According to DFT (r2SCAN), Nb2Ge (I4/mmm) has a colour parameter L* of 79, an a* (CIELAB colour) of 0.00, a CIE 1976 b* coordinate of 7 and a chroma in the CIE L*a*b* colour space of 7.

According to DFT (r2SCAN), Sc4B3C4 (Cmmm) has a colour parameter L* of 64, an a* (CIELAB colour) of 2, a CIE 1976 b* coordinate of 3 and a chroma in the CIE L*a*b* colour space of 3.

According to DFT (r2SCAN), Dy4Rh7Ge6 (Im-3m) has a colour parameter L* of 79, an a* (CIELAB colour) of -1, a CIE 1976 b* coordinate of 9 and a chroma in the CIE L*a*b* colour space of 9.

At the DFT (r2SCAN) level, BaZn2GaSi (I4mm) shows a colour parameter L* of 75, an a* (CIELAB colour) of 1, a CIE 1976 b* coordinate of -5 and a chroma in the CIE L*a*b* colour space of 5.

According to DFT (r2SCAN), Ti3Nb2Ir (Cmmm) has a colour parameter L* of 82, an a* (CIELAB colour) of -2, a CIE 1976 b* coordinate of 1 and a chroma in the CIE L*a*b* colour space of 2.

At the DFT (r2SCAN) level, ScAlGe2 (I4/mmm) shows a colour parameter L* of 83, an a* (CIELAB colour) of -2, a CIE 1976 b* coordinate of -1 and a chroma in the CIE L*a*b* colour space of 2.

According to DFT (r2SCAN), LaMnGa3 (I-4m2) has a colour parameter L* of 78, an a* (CIELAB colour) of 1, a CIE 1976 b* coordinate of -1 and a chroma in the CIE L*a*b* colour space of 2.

At the DFT (r2SCAN) level, Cr2IrB2 (Immm) shows a colour parameter L* of 78, an a* (CIELAB colour) of -1, a CIE 1976 b* coordinate of -1 and a chroma in the CIE L*a*b* colour space of 2.

According to DFT (r2SCAN), BaMg4In2 (R-3m) has a colour parameter L* of 84, an a* (CIELAB colour) of 0.00, a CIE 1976 b* coordinate of 0.00 and a chroma in the CIE L*a*b* colour space of 1.

According to DFT (r2SCAN), Tb6Ni2Ga (Immm) has a colour parameter L* of 79, an a* (CIELAB colour) of 2, a CIE 1976 b* coordinate of 4 and a chroma in the CIE L*a*b* colour space of 4.

According to DFT (r2SCAN), Ba2MgGa7 (P-4m2) has a colour parameter L* of 81, an a* (CIELAB colour) of 3, a CIE 1976 b* coordinate of -2 and a chroma in the CIE L*a*b* colour space of 3.

According to DFT (r2SCAN), Y3RuGe3 (C2/m) has a colour parameter L* of 71, an a* (CIELAB colour) of 0.00, a CIE 1976 b* coordinate of -3 and a chroma in the CIE L*a*b* colour space of 3.